First-principles data

rev-vdW-DF2 predicts that MnSTe (P-6m2) (remark: not the ground state; doubtful: it relaxed to a cell whose proportions differ from the given one's by over 8%) has an electronic density of states near the Fermi level (within about 0.2 eV) of 0.662 states/eV per atom, a spin polarization near EF of 56.81 % and a maximum local spin moment of 1.724 μ_B.
SCAN gives monoclinic Ge1 Mg1 S3 (C2/c) (remark: doubtful: it includes the strain energy of another functional's geometry) a formation energy per atom of -0.9 eV/atom.